Calculated properties

## near-interfacial V_O center in the SiO$_2$ (amorphous)/β-Ga$_2$O$_3$(-201) stack, 1.7 Å into the β-Ga2O3 from interface 1, total charge 0, reaction: the O vacancy + H2 → 2 H on its cations
HISS + transition-state theory with a kT/h prefactor results
remark: one path at one site in one model; not checked against measurements
log10 of the zero-point-corrected forward rate per second (at 125 °C): 1.3
log10 of the zero-point-corrected forward rate per second (at 400 °C): 6.3
log10 of the zero-point-corrected reverse rate per second (at 125 °C): -16.2
log10 of the zero-point-corrected reverse rate per second (at 400 °C): -4.1

## F/Ge(100)-(2×1) with F-Ge-Ge-F dimers, etch step (*Ge)2(*GeF)GeF + Cl2(g) → (*Ge)2GeClF + *GeClF (Cl2 breaking the Ge-Ge dimer bond), 1.28 nm² cell
r2SCAN+rVV10 results
zero-point correction to the adsorption energy before reaction: 0.02 eV
zero-point correction to the reaction energy (from the separated reactants to the product): 0.03 eV

## free-standing Hf$_{0.5}$Zr$_{0.5}$O$_2$ slab (parent phase: tetragonal P42/nmc, orientation: (101), cation layers: 6), indexed on a 3.6 × 3.6 × 5.2 Å cell, Hf and Zr in alternate planes, 1×2 cell, bare, doped with 2 La for Hf and 1 O vacancy per 90 Å² cell, dopants in the second cation layer at the face with the lower vacuum level before doping
r2SCAN+rVV10 results
remark: not checked against measurements
mean effective coordination number of La: 7.85
mean bond length of La: 2.434 Å
mean Bader charge of La: 2.15 e
shortest distance from La to La: 3.65 Å
shortest distance from La to O vacancy: 4.03 Å
mean change in the bond vectors far from the dopants: 0.05 Å

## aqueous-phase hydrolysis of the Mo-O linkage by water in the MoO$_2$(OH)-OMoO$_2$OH cluster representing MoO$_3$, 3 further explicit waters, in pure water, hydrolysis
r2SCAN-D4/SMD//B3LYP-D4 results
remark: this method missed its lab check; the change with temperature is unreliable; the metal has fewer neighbors than in many solids, so may react far more easily than its film; the metal may hold too few waters; ωB97M-V's barriers on metals are below measured ones; forms with a further bridge, which can be much lower, were left out
log10 of the Eyring rate per bond in s⁻¹ (80 °C, in pure water): 9.1
log10 of the Eyring rate per bond in s⁻¹ (160 °C, in pure water): 9.1

## an O vacancy with 2 N in place of 2 O beside it near the interface of amorphous HfO2 on monolayer MoS2, 1.1 Å into the amorphous HfO2 from interface 1
HSE06+D3(BJ) results
remark: one site in one model; involves a charge at which two N have bonded as N2 or its anion
net spin moment (charge state +4): 0.00 μB

## diamond(100)-(2×1), with one H on each dimer atom, after adsorbing 2.0 O per nm², 1.01 nm² cell
r2SCAN+rVV10 results
remark: a rebuilt layer, which a real surface needn't reach; this method missed its lab check on level shifts
shift of the vacuum level from the unmodified surface (against the potential deep in the slab): 0.32 eV

## gas-phase abstraction Pt(MeCp)(CH3)3 + O → Pt(MeCp)(CH2)(CH3)2 + OH
ωB97X-D3(BJ) results
activation entropy at 298 K and 1 bar (from separated reactants, triplet path): -127.3 J/(mol K)
zero-point contribution to the activation enthalpy (from separated reactants, triplet path): -12.0 kJ/mol

## the reaction Ru(acac)(CO)2* → Ru(acac)(CO)* + CO* on Al/Ru-terminated RuAl(110), acac: acetylacetonate
optB88-vdW//rev-vdW-DF2 results
remark: this method puts whole depositions too far uphill
reaction energy (each species adsorbed separately): -0.29 eV

## bare Ta(110) surface, ordered monolayer of the phosphonic acid C7H9O3P (R-PO(OH)2 → RPO3H* + ½ H2, R = benzyl)
optB88-vdW on rev-vdW-DF2 geometries results
remark: this kind of calculation missed its lab check
packing density with the lowest energy per molecule (out of 3.72, 4.35 and 5.21): 3.72 molecules/nm²

## aqueous [Co(C$_3$H$_4$N$_2$)(H$_2$O)$_5$]³⁺ ion, octahedral, singlet, ligand bound by 1 ring N, protonated at ring N; ligand, in any protonation state: imidazole
B3LYP-D4/C-PCM with no outer waters results
remark: a species may have a lower form
bond length from Co to the ligand's ring N: 1.900 Å
shortest bond length from Co to water: 1.916 Å
longest bond length from Co to water: 1.954 Å

## CuI···N$_2$H$_4$ precursor complex on the gas-phase oxidative-addition pathway to Cu(NH$_2$)$_2$I, singlet
r2SCAN-D4//ωB97X-D3(BJ) results
remark: not checked against measurements
enthalpy at 298 K relative to the separated reactants: -166.3 kJ/mol

## aqueous conversion of [NbO(C2H4NO2)(C2H5NO2)(OH)2] (octahedral, singlet, ligand bound by 1 amine N and 2 carboxyl O, protonated at amine N) to [NbO(C2H4NO2)2(OH)(H2O)] (pentagonal bipyramidal, singlet, ligand bound by 2 amine N and 2 carboxyl O), balanced by liquid water; ligand, in any protonation state: glycinate
ωB97M-V/SMD//B3LYP-D4 with 12 explicit outer waters and a learned potential's vibrations results
remark: not checked against measurements; unsure by about 10 kJ/mol
standard Gibbs energy change at 25 °C: 13.0 kJ/mol